Computed values

When the (100) surface of Co2Ni8Zn (space group C2/m, No. 12) (slab thickness = 12.2 Å) is calculated with HSE06 (remark: doubtful: it includes the strain energy of another functional's geometry), the surface energy is 1.8 J/m².
When the (110) surface of La3ScZn4 (space group P4/mmm, No. 123) (slab thickness = 12.3 Å) is calculated with PET-MAD-S 1.6 (machine-learned potential), the surface energy is 0.9 J/m².
When the (11-20) surface of MgYbGa4 (space group P-6m2, No. 187) (slab thickness = 4.4 Å) is calculated with r²SCAN (remark: doubtful: the cells may differ in a second way, such as a distortion that only some of them made, so their differences needn't come from the stated change), the surface energy is 1.0 J/m².
When the (110) surface of Zr3Pd2In (space group P4/mmm, No. 123) (slab thickness = 4.4 Å) is calculated with MACE-MPA-0 (machine-learned potential), the surface energy is 1.3 J/m².
When the (100) surface of SrCuNiP2 (space group I-4m2, No. 119) (slab thickness = 6.0 Å) is calculated with PBEsol, the surface energy is 1.2 J/m².
When the (100) surface of LaZr2Ga2 (space group I4/mmm, No. 139) (slab thickness = 4.3 Å) is calculated with r²SCAN, the surface energy is 1.5 J/m².
We ran PET-OMat-S (machine-learned potential) on the (100) surface of HfPtPd2 (space group I4/mmm, No. 139) (slab thickness = 4.0 Å) and found that its surface energy is 1.9 J/m².
We ran HSE06 on the (010) surface of Nb2Sn3 (space group Cmce) (10.1 Å film) (remark: doubtful: it includes the strain energy of another functional's geometry) and found that its surface energy is 1.1 J/m².